According to RPBE, tetragonal Cu2BaS2 (uniaxial strain ε = +1% along [100]) has a strain energy of 0.557 meV atom⁻¹ and a uniaxial stress (+ tensile, − compressive) of 0.961 GPa.